Task: estimate the DFT-PBEsol result for the Sr_Na defect in Li2NaF3 in #11 (1 in every 4 substituted).
Answer: calculated largest energy gap near the Fermi level 5.262 eV and calculated energy gap between occupied and unoccupied states 0.000 eV

Task: estimate the PBE0@PBE result for SnHfS3Se in #156.
Answer: calculated largest energy gap near the Fermi level 1.980 eV and calculated energy gap between occupied and unoccupied states 1.980 eV

Q: What does HSE06@PBE give for ordered Ge0.25Si0.75O2 in #12?
A: The calculated largest energy gap near the Fermi level is 5.417 eV and the calculated energy gap between occupied and unoccupied states is 5.417 eV.

Task: estimate the DFT-r2SCAN result for the O_N defect (site 2 of 6) in ordered Sc0.5Al0.5N in #156 (1 in every 18 substituted).
Answer: calculated largest energy gap near the Fermi level 3.469 eV and calculated energy gap between occupied and unoccupied states 0.000 eV

Q: What does DFT-r2SCAN give for the N_C defect in 2H-SiC (with 5.56% nitrogen)?
A: The calculated largest energy gap near the Fermi level is 2.782 eV and the calculated energy gap between occupied and unoccupied states is 0.000 eV.
When undoped SiC (2H, P63mc) is measured, the band gap is 3.3 eV.

Task: estimate the PW91 result for the neutral As_Cu defect in CuK2As in #63 (32 atoms per supercell).
Answer: calculated largest energy gap near the Fermi level 0.527 eV and calculated energy gap between occupied and unoccupied states 0.527 eV

Task: estimate the DFT (LDA) result for the Sb_Ti defect in tetragonal TiZn2O4 (1 in every 4 substituted) (remark: doubtful: the moment doesn't fit the electron count, so bands are partly filled on this k-mesh).
Answer: calculated largest energy gap near the Fermi level 2.185 eV and calculated energy gap between occupied and unoccupied states 0.000 eV
Experimentally, undoped TiZn2O4 (cubic inverse spinel, Fd-3m) has an optical gap of 3.44 eV (direct Tauc plot, phase assigned within multiphase powder, diffuse reflectance Tauc plot).

Q: What does HSE06@PBE give for the neutral V_Br defect (site 2 of 4) in ordered Hf0.5Zr0.5Br4 in #3 (30 atoms per supercell)?
A: The calculated largest energy gap near the Fermi level is 2.453 eV, the calculated energy gap between occupied and unoccupied states is 1.479 eV, the net spin magnetisation per cell is 1 Bohr magnetons and the largest single-site spin moment (m_max) is 0.388 Bohr magnetons.

Q: What does DFT-HSE06 give for the neutral V_Pb defect (site 1 of 2) in Ti2ZrPb3O9 in #25 (30 atoms per supercell)?
A: The calculated largest energy gap near the Fermi level is 2.099 eV and the calculated energy gap between occupied and unoccupied states is 1.747 eV.

Q: What does DFT-PBE give for a neutral Se vacancy (site 1 of 3) in Cd4Se3Te in P3m1 (32-atom cell)?
A: The calculated largest energy gap near the Fermi level is 0.573 eV and the calculated energy gap between occupied and unoccupied states is 0.573 eV.

Task: estimate the DFT-r2SCAN result for the As_Ge defect in 2H-Si0.5Ge0.5 (with 5.56% arsenic).
Answer: calculated largest energy gap near the Fermi level 0.477 eV and calculated energy gap between occupied and unoccupied states 0.000 eV
Experiment gives Si0.5Ge0.5 (alloy, amorphous) an optical gap of 1.45 eV (film, hydrogenated a-Si,Ge:H, about 50 at.% Ge, glow discharge, Tauc plot).

Task: estimate the DFT-PBEsol result for the Mg_Al defect in CuPt-ordered In0.5Al0.5P (1 in every 7 substituted).
Answer: calculated largest energy gap near the Fermi level 1.401 eV and calculated energy gap between occupied and unoccupied states 0.000 eV
As measured, In0.5Al0.5P (alloy, F-43m) has a smallest direct gap of 2.61 eV (film, 6e+17 carriers per cm³, p-type cladding layer in laser structure, photoreflectance).

Task: estimate the DFT-PBEsol result for the neutral V_Sn defect in ordered Sn0.5Ge0.5O2 in #65 (24 atoms per supercell) (remark: doubtful: the moment doesn't fit the electron count, so bands are partly filled on this k-mesh).
Answer: calculated largest energy gap near the Fermi level 0.994 eV and calculated energy gap between occupied and unoccupied states 0.000 eV

Q: What does DFT-HSE06 give for a vanadium atom occupying a chromium lattice site in a sheet of GeCrTe3 (with 25% vanadium) (remark: doubtful)?
A: The calculated largest energy gap near the Fermi level is 1.014 eV.

Q: What does PW91 give for Hf2SnSiO8 in I-4m2?
A: The calculated largest energy gap near the Fermi level is 3.373 eV and the calculated energy gap between occupied and unoccupied states is 3.373 eV.

Q: What does revTPSS give for a neutral Na interstitial in NaLiNb2O6 in R3 (40-atom cell)?
A: The calculated largest energy gap near the Fermi level is 3.889 eV and the calculated energy gap between occupied and unoccupied states is 0.000 eV.

Task: estimate the PBE+D3 result for a neutral Ga interstitial in zinc-blende GaAs in F-43m (54-atom cell).
Answer: calculated largest energy gap near the Fermi level 0.386 eV and calculated energy gap between occupied and unoccupied states 0.000 eV
In experiments on undoped GaAs (zincblende, F-43m), the band gap is 1.43 eV.

Q: What does DFT-r2SCAN give for the H_O defect (1-fold site) in VPbO3 in #99 (1 in every 18 substituted)?
A: The calculated largest energy gap near the Fermi level is 0.898 eV and the calculated energy gap between occupied and unoccupied states is 0.746 eV.

Task: estimate the DFT-PBE result for the neutral V_F defect in InHF2 in #123 (32 atoms per supercell).
Answer: calculated largest energy gap near the Fermi level 0.951 eV and calculated energy gap between occupied and unoccupied states 0.000 eV

Task: estimate the PBE+D3(BJ) result for the F_O defect (next to 2 Si) in ordered Sn0.5Si0.5O2 in #65 (+1% equibiaxial strain parallel to (001), a {001} plane of the underlying tetragonal lattice, F doping level 25%).
Answer: calculated largest energy gap near the Fermi level 0.846 eV and calculated energy gap between occupied and unoccupied states 0.000 eV

Task: estimate the DFT (LDA) result for the N_C defect (site 6 of 8) in HfSiC2 in #1 (1 in every 16 substituted).
Answer: calculated largest energy gap near the Fermi level 0.623 eV and calculated energy gap between occupied and unoccupied states 0.000 eV

Q: What does DFT-PBEsol give for ordered Ge0.4375Si0.5625 in #6?
A: The calculated largest energy gap near the Fermi level is 0.371 eV and the calculated energy gap between occupied and unoccupied states is 0.371 eV.

Task: estimate the HSE06@PBE result for the neutral V_O defect (site 6 of 6) in AlInZn3O6 in #160 (33 atoms per supercell).
Answer: calculated largest energy gap near the Fermi level 1.935 eV and calculated energy gap between occupied and unoccupied states 1.935 eV

Task: estimate the SCC-DFTB (tight binding) result for the neutral Si_i defect in Si in #166 (biaxially strained by +1% in the (111) plane, cell of 32 atoms).
Answer: calculated largest energy gap near the Fermi level 0.630 eV and calculated energy gap between occupied and unoccupied states 0.328 eV
As measured, undoped Si (diamond, Fd-3m) has a band gap of 1.11 eV (298 K).